{"formula": "CF4", "sg": "C2/c", "xc": "r2SCAN+D4", "shear modulus [GPa]": 4, "Young's modulus [GPa]": 10}
{"formula": "hexagonal Cu9Mn3Nd2As7", "sg": "P-6", "xc": "r2SCAN", "shear modulus [GPa]": 45, "Young's modulus [GPa]": 117}
{"formula": "Na2SnAs2S6", "sg": "P-3", "xc": "r2SCAN+rVV10", "shear modulus [GPa]": 19, "Young's modulus [GPa]": 50}
{"formula": "orthorhombic AgLi3Cl4", "sg": "Pmn21", "xc": "r2SCAN", "shear modulus [GPa]": 7, "Young's modulus [GPa]": 19}
{"formula": "tetragonal TaNiO4", "sg": "I41md", "xc": "r2SCAN+U", "shear modulus [GPa]": 91, "Young's modulus [GPa]": 235}
{"formula": "orthorhombic Mn2WB4", "sg": "Immm", "xc": "r2SCAN", "shear modulus [GPa]": 210, "Young's modulus [GPa]": 502}
{"formula": "rhombohedral AlS", "sg": "R3m", "xc": "r2SCAN+rVV10", "shear modulus [GPa]": 22, "Young's modulus [GPa]": 54}
{"formula": "monoclinic Ru3Ba2O10", "sg": "C2/m", "xc": "r2SCAN", "shear modulus [GPa]": 23, "Young's modulus [GPa]": 62}
{"formula": "Mg4Rh3Au", "sg": "R-3m", "xc": "r2SCAN", "shear modulus [GPa]": 61, "Young's modulus [GPa]": 158}
{"formula": "Dy3Ir7B2", "sg": "R-3m", "xc": "r2SCAN", "shear modulus [GPa]": 85, "Young's modulus [GPa]": 227}
{"formula": "lacunar spinel GeV4S8", "xc": "r2SCAN", "shear modulus [GPa]": 46, "Young's modulus [GPa]": 111}
{"formula": "monoclinic La3Ge2Si2", "sg": "C2/m", "xc": "r2SCAN", "shear modulus [GPa]": 43.8, "Young's modulus [GPa]": 109}
{"formula": "zinc-blende MgSe", "sg": "F-43m", "xc": "r2SCAN", "shear modulus [GPa]": 18, "Young's modulus [GPa]": 47}
{"formula": "orthorhombic TaZrN3", "sg": "Pnma", "xc": "r2SCAN", "shear modulus [GPa]": 150, "Young's modulus [GPa]": 382}
{"formula": "cubic GaMn3N", "sg": "Pm-3m", "xc": "r2SCAN", "shear modulus [GPa]": 68, "Young's modulus [GPa]": 168}
{"formula": "orthorhombic Ti2BaO5", "sg": "Pnma", "xc": "r2SCAN", "shear modulus [GPa]": 55, "Young's modulus [GPa]": 142}
{"formula": "Sr2AlSbO6", "sg": "Fm-3m", "xc": "r2SCAN", "shear modulus [GPa]": 118, "Young's modulus [GPa]": 290}
{"formula": "BaGdSb", "sg": "I4/mmm", "xc": "r2SCAN", "shear modulus [GPa]": 18.1, "Young's modulus [GPa]": 47}
{"formula": "Y6MgSi2Se14", "sg": "P3", "xc": "r2SCAN", "shear modulus [GPa]": 26, "Young's modulus [GPa]": 68}
{"formula": "Ba2NBr", "sg": "R-3m", "xc": "r2SCAN", "shear modulus [GPa]": 19, "Young's modulus [GPa]": 49}
{"formula": "orthorhombic Co2SrGeN", "sg": "Cmcm", "xc": "r2SCAN", "shear modulus [GPa]": 71, "Young's modulus [GPa]": 175}
{"formula": "orthorhombic VCdAgO4", "sg": "Cmcm", "xc": "r2SCAN", "shear modulus [GPa]": 33, "Young's modulus [GPa]": 89}
{"formula": "monoclinic Th2C2Sb", "sg": "C2/c", "xc": "r2SCAN", "shear modulus [GPa]": 43, "Young's modulus [GPa]": 113}
{"formula": "Mn2SiO4", "sg": "Pnma", "xc": "r2SCAN+U", "shear modulus [GPa]": 53, "Young's modulus [GPa]": 140, "experiment": "shear modulus 54 GPa (olivine, single crystal, 298 K, isotropic average)"}
{"formula": "Ba2O(SO4)", "sg": "C2/m", "xc": "r2SCAN", "shear modulus [GPa]": 14, "Young's modulus [GPa]": 37}
{"formula": "trigonal ordered ZnTe0.8Se0.2", "sg": "P3m1", "xc": "r2SCAN+rVV10", "shear modulus [GPa]": 25, "Young's modulus [GPa]": 65}
{"formula": "triclinic V5Mg8O16", "sg": "P1", "xc": "r2SCAN+U", "shear modulus [GPa]": 87, "Young's modulus [GPa]": 221}
{"formula": "cubic Ni7O8", "sg": "Fm-3m", "xc": "r2SCAN+U", "shear modulus [GPa]": 99, "Young's modulus [GPa]": 252}
{"formula": "trigonal Cd2SrAs2", "sg": "P-3m1", "xc": "r2SCAN", "shear modulus [GPa]": 32, "Young's modulus [GPa]": 79}
{"formula": "ScBr2Cl", "sg": "C2/m", "xc": "r2SCAN+rVV10", "shear modulus [GPa]": 9, "Young's modulus [GPa]": 22}
{"formula": "cubic RhLaTe", "sg": "F-43m", "xc": "r2SCAN", "shear modulus [GPa]": 33, "Young's modulus [GPa]": 89}
{"formula": "cubic Sc2MgS4", "sg": "Fd-3m", "xc": "r2SCAN", "shear modulus [GPa]": 29, "Young's modulus [GPa]": 78}